We ran DD-RSH-CAM on a Ti interstitial defect (Tiᵢ) in zinc blende CdTe (remark: a lower state may be missing; spin-orbit coupling matters here, and is left out; less sure for a partly filled d or f shell; a charge may not be stable; this method missed its lab check) and found that its trap level Et − Ev (3+/2+) is 0.09 eV and its trap depth Ec − Et (3+/2+) is 1.87 eV.
We ran DD-r2SCAN on the O-Zr pair (Oᵢ–Zr_In) in bixbyite In₂O₃ [No. 206] (most stable configuration of each charge state) (remark: not checked against measurements) and found that its trap level Et − Ev (1+/1-) is 2.48 eV, its pressure coefficient of ε(+1/-1) − EV is 0 meV/GPa and its pressure coefficient of EC − ε(+1/-1) is 36 meV/GPa.
We ran r2SCAN meta-GGA on the N-Al pair (N_O–Al_Mg) in rock salt MgO (most stable configuration of each charge state) (remark: not checked against measurements) and found that its trap level Et − Ev (1+/0) is 1.09 eV, its pressure coefficient of ε(+1/0) − EV is -3 meV/GPa and its pressure coefficient of EC − ε(+1/0) is 64 meV/GPa.
We ran r2SCAN meta-GGA on the Si-B pair (Si_N–B_Si) in beta-N₄Si₃ (N site in a shell of 3 Si, mean radius 1.74 Å, charge states -1 and -2 with net moments of 1 μB and 0 μB respectively, the -1 state being metastable) (remark: one charge is never the lowest (negative U); the same atoms are lower as another defect; this method missed its lab check) and found that its trap level Et − Ev (1-/2-) is 2.92 eV and its trap depth Ec − Et (1-/2-) is 2.07 eV.